At the LDA level, ScKBr4 (Cmmm, orthorhombic) (under +3% shear between [001] and [100]) (remark: doubtful) shows an electron effective mass m* of 1.42 m0. According to HSE06@PBE, ordered In0.25Ga0.75P0.75As0.25 (Cm, monoclinic) has a calculated energy band gap of 1.5 eV. According to PBE, TiSiC2 (P3m1) (-1% uniaxial strain along [0001]) has a cell volume per atom of 12 Å3/atom. According to rev-vdW-DF2, ordered PtS1.4Se0.6 (P3m1, trigonal) (P3m1 atomic arrangement with 20% mixed pairs) has a cell volume per atom of 19 Å3/atom.